First-principles data

| crystal | space group | system | functional | remark | result |
|---|---|---|---|---|---|
| beta-Si3N4 (0001) (clean surface) | - | surface Si atom (bonded to 3 N, and to F of the adsorbate; 0.2 Å below the adsorbate-free surface's top heavy atom) beside reacted HF (split into F (on Si) and H (on N)), at a coverage of 0.67/nm² | r2SCAN on r2SCAN+rVV10 geometries | the surface is metastable, as it has a lower form; other products may be lower | Bader charge of Si (ground state) 3.13 e; Bader charge of Si (with the core hole, counting its charge) 3.18 e |
| clean Si(100)-p(2×2) with buckled dimers | - | Si atom (bonded to H and 3 C) of intact adsorbed SiHMe3, at a coverage of 0.85/nm² | r2SCAN on r2SCAN+rVV10 geometries | - | Bader charge of Si (ground state) 2.73 e |
| α-quartz silicon(IV) oxide | - | complex of a S dopant on an O site and a missing O atom, charge state 0 | r2SCAN | - | Bader charge of Si (one atom 1.3 Å from the defect's centre) 2.31 e; Bader charge of Si (one atom 2.5 Å from the defect's centre) 2.46 e; Bader charge of O (one atom 2.5 Å from the defect's centre) -1.62 e; Bader charge of O (one atom 2.6 Å from the defect's centre) -1.62 e; Bader charge of O (mean over 2 atoms 3.1 Å from the defect's centre) -1.62 e; Bader charge of Si (one atom 3.2 Å from the defect's centre) 3.11 e |
| gallium mononitride | P63mc, No. 186 | Si solute atom at an Ga lattice site near the I2 SF on (0001), charge state +1 | r2SCAN | - | Bader charge of Si (on the site nearest the fault plane) 3.13 e; distance from Si to its nearest atom (on the site nearest the fault plane) 1.782 Å; Bader charge of Si (far from the fault) 3.14 e; distance from Si to its nearest atom (far from the fault) 1.783 Å |
| H:Si0.5Ge0.5(100)-(2×1) with both atoms of every dimer singly H-terminated | - | surface Si atom (bonded to H, Si and Ge, and to O of the adsorbate; level with the adsorbate-free surface's top heavy atom) beside reacted Hf(OMe)4 (inserted into a surface Ge-Si bond), at a coverage of 0.82/nm² | r2SCAN on r2SCAN+rVV10 geometries | one random arrangement of the alloy; other products may be lower | Bader charge of Si (ground state) 1.34 e; Bader charge of Si (with the core hole, counting its charge) 0.59 e |
| 4H-carborundum | - | complex of an As dopant on a Si site and an O dopant on a C site, 4H, q = +1, C site (4 × Si at 1.88–1.90 Å) + Si site (4 × C at 1.88–1.89 Å) | r2SCAN | - | Bader charge of Si (one atom 2.2 Å from the defect's centre) 2.79 e; Bader charge of Si (mean over 2 atoms 2.3 Å from the defect's centre) 2.79 e; Bader charge of C (mean over 3 atoms 2.7 Å from the defect's centre) -2.31 e; Bader charge of C (one atom 2.9 Å from the defect's centre) -2.69 e; Bader charge of C (mean over 2 atoms 3.1 Å from the defect's centre) -2.71 e; Bader charge of Si (mean over 2 atoms 3.3 Å from the defect's centre) 2.73 e |
| bare C54-TiSi2(001) | - | surface Si atom (bonded to 2 Si and 4 Ti, and to C of the adsorbate; level with the adsorbate-free surface's top heavy atom) beside intact adsorbed pyridine, coverage 0.64 per nm² | r2SCAN on r2SCAN+rVV10 geometries | the thin slab distorts; the surface is metastable, as it has a lower form | Bader charge of Si (ground state) 0.13 e; Bader charge of Si (with the core hole, counting its charge) -0.59 e |
| clean Si-Co-Si trilayer-terminated CoSi2(111) | - | surface Si atom (bonded to 3 Co and 3 Si, and to Co of the adsorbate; 0.1 Å above the adsorbate-free surface's top heavy atom) beside intact adsorbed CoCp(CO)2, at a coverage of 0.91/nm² | r2SCAN on r2SCAN+rVV10 geometries | partly dissociated, with a bond stretched by over 18% | Bader charge of Si (ground state) 0.52 e; Bader charge of Si (with the core hole, counting its charge) -0.40 e |
| bare NiSi(010), in the setting Pnma, whose b is the shortest axis | - | surface Si atom (bonded to 4 Ni and Si, and to C and Co of the adsorbate; 0.1 Å above the adsorbate-free surface's top heavy atom) beside intact adsorbed CoCp(CO)2, coverage 0.89 per nm² | r2SCAN on r2SCAN+rVV10 geometries | the thin slab distorts; the surface is metastable, as it has a lower form; partly dissociated, with a bond stretched by over 18%; a bond of the surface opens | Bader charge of Si (ground state) 0.79 e; Bader charge of Si (with the core hole, counting its charge) -0.06 e |
| clean Ru(0001) | - | Si atom (bonded to 4 O) of intact adsorbed Si(OEt)4, at a coverage of 0.99/nm² | r2SCAN on r2SCAN+rVV10 geometries | the hole is probably overscreened in this small cell | Bader charge of Si (with the core hole, counting its charge) 3.33 e; adsorbate's gain of Bader electrons with the core hole (which overstates the charge transfer) 0.52 |
| gaseous diethoxy(methyl)silane (SiHMe(OEt)2) | - | Si atom (bonded to H, 2 O and C), gas phase, single molecule | r2SCAN on r2SCAN+rVV10 geometries | - | Bader charge of Si (ground state) 2.97 e; Bader charge of Si (with the core hole, counting its charge) 2.62 e |
| InGaZnO4 | P2/m | Li on Zn's site next to Si on Ga's site, Ga and Zn ordered in rows, charge 0, atom: Si with 4 O at 1.64 to 1.68 Å, part of the defect | r2SCAN | - | Bader charge of Si (ground state) 3.20 e |
| amorphous Si2N2O with 1.7 NH2, 3.4 OH and 3.4 NH per nm² | - | surface Si atom (bonded to O and 3 N; 2.1 Å below the surface's top heavy atom) | r2SCAN on r2SCAN+rVV10 geometries | one small patch, and a learned potential made the glass; the surface is metastable, as it has a lower form | Bader charge of Si (ground state) 3.12 e; Bader charge of Si (with the core hole, counting its charge) 3.12 e |
| Ir(111) with a quarter monolayer of O adsorbed at fcc hollows in a (2×2) pattern | - | Si atom (in C6H15O3Si; bonded to 3 O, and to O of the surface) of reacted Si(OEt)4 (split into C6H15O3Si (on Ir and O) and C2H5O (on Ir)), at a coverage of 0.98/nm² | r2SCAN on r2SCAN+rVV10 geometries | other products may be lower | Bader charge of Si (ground state) 3.19 e; Bader charge of Si (with the core hole, counting its charge) 3.38 e; adsorbate's gain of Bader electrons with the core hole (which overstates the charge transfer) 0.60 |